Calculated properties

r2SCAN gives Y4NSe2S in P2/m a S NQCC (absolute value) of 1.86 MHz and a highest NQR transition frequency for S of 1.03 MHz. r2SCAN predicts that the 119Sn Mössbauer spectrum of Mg3In3Sn2 in Pmmm has a Sn isomer shift relative to CaSnO$_{3}$ or SnO$_{2}$ of 2.47 mm/s, a quadrupolar splitting for Sn of 0.51 mm/s, a principal EFG component V$_{zz}$ at the Sn site of -5.81 ×10²¹ V/m² and an asymmetry parameter of the electric field gradient at Sn of 0.59. r²SCAN+rVV10 predicts that C$_{13}$H$_{20}$O$_{4}$ in C2, monoclinic has a nearest-neighbour C–H distance of 1.09 angstrom and a nearest-neighbour C–O distance of 1.21 angstrom. r²SCAN+U+rVV10 shifted to the HSE06 gap gives AgCoF$_{6}$ in P$\bar{1}$, triclinic a computed onset energy in excess of the band gap E$_{g}$ of 0.00 eV, an E$_{onset}$ (direct absorption, α = 10/μm) of 2.38 eV, an α at 589 nm (direct transitions only) of 0.00 per μm and a η$_{max}$ of an ideal 0.5 μm thick solar cell (direct transitions only) of 17.7 %.